Q: What does HISS give for orthorhombic silver(I) selenate(001) (#70) (6.3 Å film) (remark: doubtful: it includes the strain energy of another functional's geometry)?
A: The surface energy is 0.31 J/m².

Task: estimate the AM05 result for hexagonal Ag$_{5}$Se(10-10) (#189) (8.7 Å film) (remark: doubtful: it includes the strain energy of another functional's geometry).
Answer: surface energy 1.07 J/m²

Q: What does r2SCAN+D3(BJ)-ATM give for the (101) surface of Mg4GaSn (P4/mmm) (15.2 Å film)?
A: The surface energy is 0.72 J/m².

Q: What does r²SCAN give for monoclinic K$_{4}$ThO$_{4}$(010) (#12) (3.7 Å film)?
A: The surface energy is 0.54 J/m².

Q: What does HSE06 give for tetragonal BeCu$_{2}$I$_{4}$(101) (#121) (21.0 Å film)?
A: The surface energy is 0.07 J/m².

Task: estimate the LDA result for hexagonal Rb$_{3}$OI(11-20) (#194) (11.6 Å film) (remark: doubtful: it includes the strain energy of another functional's geometry).
Answer: surface energy 0.16 J/m²

Q: What does PBEsol give for cubic IrRhAl$_{2}$(110) (#225) (6.3 Å film)?
A: The surface energy is 2.17 J/m².

Q: What does HSE06 give for the (110) surface of Pt4Au (I4/m) (13.3 Å film) (remark: doubtful: it includes the strain energy of another functional's geometry)?
A: The surface energy is 2.04 J/m².

Task: estimate the PBEsol result for the (110) surface of Ba2AuCu (Fm-3m) (5.5 Å film).
Answer: surface energy 0.43 J/m²

Task: estimate the PBEsol result for hexagonal trinickel carbide(11-20) (#182) (4.5 Å film).
Answer: surface energy 2.62 J/m²

Q: What does PBEsol give for orthorhombic AuAsTe(110) (#62) (8.5 Å film)?
A: The surface energy is 0.37 J/m².

Q: What does PBEsol give for the (100) surface of Zr2Sn (Pnma) (11.8 Å film)?
A: The surface energy is 1.78 J/m².

Q: What does r²SCAN give for hexagonal FeGa$_{2}$Al$_{6}$(10-10) (#189) (6.1 Å film)?
A: The surface energy is 0.87 J/m².

Q: What does rev-vdW-DF2 give for trigonal TiNb$_{2}$Ru$_{3}$(10-10) (#164) (11.4 Å film) (remark: doubtful: it includes the strain energy of another functional's geometry)?
A: The surface energy is 2.54 J/m².

Q: What does SOGGA give for orthorhombic Ag$_{3}$PTe$_{4}$(100) (#31) (13.0 Å film) (remark: doubtful: it includes the strain energy of another functional's geometry)?
A: The surface energy is 0.25 J/m².

Task: estimate the PET-MAD-S 1.6+D3(BJ) (machine-learned potential) result for the (010) surface plane of imiterite (Ag$_{2}$HgS$_{2}$) (#14) (15.7 Å film).
Answer: surface energy 0.65 J/m²

Q: What does optB88-vdW give for rhombohedral BaPd$_{2}$Ge(11-20) (#166) (13.1 Å film) (remark: doubtful: it includes the strain energy of another functional's geometry)?
A: The surface energy is 0.96 J/m².

Task: estimate the MACE-MPA-0 (machine-learned potential) result for tetragonal Au$_{2}$Cu(001) (#139) (5.5 Å film).
Answer: surface energy 0.65 J/m²

Task: estimate the PBEsol result for rhombohedral ordered In$_{0.4}$Al$_{0.6}$P(11-20) (#160) (6.0 Å film).
Answer: surface energy 0.86 J/m²

Task: estimate the optPBE-vdW result for tetragonal MnCo$_{4}$Al$_{5}$(110) (#123) (4.0 Å film) (remark: doubtful: it includes the strain energy of another functional's geometry).
Answer: surface energy 2.17 J/m²

Q: What does AM05 give for tetragonal In$_{4}$AlP$_{3}$Sb$_{2}$(100) (#119) (4.3 Å film) (remark: doubtful: it includes the strain energy of another functional's geometry)?
A: The surface energy is 0.47 J/m².

Q: What does HSE12s give for orthorhombic ordered In$_{0.5}$Al$_{0.5}$N(100) (#33) (8.6 Å film) (remark: doubtful: it includes the strain energy of another functional's geometry)?
A: The surface energy is 1.82 J/m².

Task: estimate the HSE06 result for the (010) surface of Fe2Pt3 (Fdd2) (6.5 Å film) (remark: doubtful: it includes the strain energy of another functional's geometry).
Answer: surface energy 2.12 J/m²

Q: What does HISS give for K2NiF4-type dipotassium tetrafluorozincate(100) (10.2 Å film) (remark: doubtful: it includes the strain energy of another functional's geometry)?
A: The surface energy is 0.38 J/m².